With r2SCAN meta-GGA, we obtain for the point defect H(i) in Pd5Rh in P-3m1, no. 164 a Δμ_tot of the cell upon incorporation of a single H atom of -0.56 Bohr magnetons and a drop in the cell's total magnetization with one H atom added of 0.56 Bohr magnetons. With r2SCAN meta-GGA, we obtain for Ag2I2MgSe in Cmc21, no. 36 a V/N of 32 Å³ per atom. Calculations on HfLu2S6Sn (013) in Fdd2, no. 43 with r2SCAN+rVV10 yield a surface energy σ of 0.6 J/m^2. Calculations on SrLa4O2N3 in R-3m with r2SCAN+rVV10 yield a computed band gap of 0.0 eV. With r2SCAN meta-GGA, we obtain for Ru15SbTi16 in Fm-3m, no. 225 a computed band gap of 0.0 eV. Calculations on Al9Co2K in P6/mmm, no. 191 with r2SCAN meta-GGA yield a computed band gap of 0.0 eV. With r2SCAN meta-GGA, we obtain for MnOs2Ti in Fm-3m, no. 225 a volumetric mass density of 14.24 g/cc, a formation energy with respect to competing phases of 114 meV atom⁻¹, a cohesive energy of 6.38 eV per atom and a DOS(E_F) of 0.57 per eV per atom. Calculations on C16Ca4O48OsSr3Zn8 in R-3, no. 148 with r2SCAN meta-GGA yield an elastic shear modulus of 39 GPa and a tensile modulus of 103 GPa. With RPBE, we obtain for FePt2 in I4/mmm, no. 139 (pH: 0, face: (1 0 3)) a DFT-RPBE potential for formation of adsorbed OH of 0.31 V and an electrosorption valency of OH (RPBE) of -1. With HSE06 hybrid DFT, we obtain for O6Pb2Zr in Pbcn, no. 60 a computed minimum direct energy gap of 2.19 eV. Calculations on Cd2GeN4Sn in Pmn21, no. 31 with r2SCAN+rVV10 yield a V/N of 14 Å³ per atom. With r2SCAN meta-GGA, we obtain for CuPd2Te2 (111) in C2, no. 5 a surface energy σ of 0.3 J/m^2. With r2SCAN meta-GGA, we obtain for C12Sc6V7 in R-3, no. 148 a heat of formation of -0.5 eV per atom. Calculations on the (103) surface of Mg2In12Sn10PTe23 in Imm2 with r2SCAN meta-GGA (remark: on the MgIn7Sn4PTe11 side of (103), with the saddle 0.37 eV below the gas) yield a kinetic barrier to dissociative adsorption of H2O gas with the r2SCAN meta-GGA of 0.00 eV. Calculations on chalcopyrite CaGeN2 with a fit to the RPA's screening (on r2SCAN's bands) yield a range-separation parameter of 1.40 Å⁻¹. Calculations on CaLiN4PSrZn in P21, no. 4 with r2SCAN meta-GGA yield a computed band gap of 2.3 eV. Calculations on the (01-12) surface of Al14Sb17 in R3m with r2SCAN+rVV10 (remark: may be polar) yield a surface energy σ of 0.7 J/m^2. Calculations on Ca2Cl2F4N6Th5 in R-3m, no. 166 with r2SCAN+rVV10 yield a volumetric mass density of 7.35 g/cc, a formation energy with respect to competing phases of 75 meV atom⁻¹ and a cohesive energy of 6.52 eV per atom. Calculations on N4Sc5 in R-3m, no. 166 with r2SCAN meta-GGA yield a bulk modulus B of 154 GPa. Calculations on Cu3La4O6P3Y2 in Cmc21, no. 36 with HSE06 hybrid DFT yield a computed minimum direct energy gap of 1.18 eV and a computed fundamental gap including spin–orbit effects of 1.16 eV. With r2SCAN meta-GGA, we obtain for the point defect H(i) in lanthanum tantalate in C2/c, no. 15 a H–host binding energy for a single guest atom of -1.88 eV, a V(host + one H atom) − V(host) of 2.4 Å^3 and a Δμ_tot of the cell upon incorporation of a single H atom of 1 Bohr magnetons. Calculations on orthorhombic antiperovskite Ca3NP (carriers: holes) with HSE06 hybrid DFT yield a minimum effective mass of holes over all directions at the HSE06 level of 0.70 m_e, a largest eigenvalue of the HSE06 hole effective mass tensor of 0.91 m_e, an assured hole density-of-states effective mass (HSE06) of 0.86 m_e, a hole Fermi surface complexity factor (HSE06) of 1.1, an assured hole complexity factor calculated with the HSE06 hybrid functional of 1.1 and a HSE06 minimum direct VB1–VB2 splitting near the VBM of 0.02 eV. Calculations on OSb2Sr4 in Pnma, no. 62 with HSE06 hybrid DFT yield a computed minimum direct energy gap of 1.71 eV. With r2SCAN meta-GGA, we obtain for dysprosium tantalate in P2/c, no. 13 (remark: 4f moments left out) a net magnetization of 0.0 μB per atom. Calculations on S2TbTl in R-3m, no. 166 with r2SCAN+rVV10 yield a V/N of 26 Å³ per atom. Calculations on CHf2Tl2 (0001) in P63/mmc, no. 194 with r2SCAN meta-GGA (remark: on (0001), next to Tl) yield a kinetic barrier to dissociative adsorption of H2 gas with the r2SCAN meta-GGA of 1.21 eV, a r2SCAN saddle-point energy for H2 dissociation of 1.21 eV and an E_ads(dissociated H2, adjacent fragments, r2SCAN) of 0.56 eV. Calculations on Ba2NiO5Zn in Pmc21, no. 26 with r2SCAN+U yield a volumetric mass density of 6.03 g/cc and a formation energy with respect to competing phases of 67 meV atom⁻¹. Calculations on InZr3 (211) in Pm-3n, no. 223 with r2SCAN meta-GGA yield a surface energy σ of 1.7 J/m^2. With r2SCAN meta-GGA, we obtain for La3Mo2N6 in I4/mmm, no. 139 a surface energy of the most stable facet and termination of 0.96 J/m^2 and a work function Φ for the most stable facet and termination of 2.96 eV. With GGA-PBEsol, we obtain for dichromium boride in I4/mcm, no. 140 a volumetric mass density of 6.96 g/cc, a formation energy with respect to competing phases of -6 meV atom⁻¹ and a DOS(E_F) of 0.85 per eV per atom. When it is measured, the density is 6.53 g/cm³ (CuAl2 type, theoretical (X-ray) density). Calculations on the (001) surface of Mg2Al4B2O11 in C2/c with r2SCAN meta-GGA yield an ionisation energy of 5.5 eV. Calculations on BiCu4Na2O8 in P2/c, no. 13 with r2SCAN meta-GGA yield a heat of formation of -1.0 eV per atom.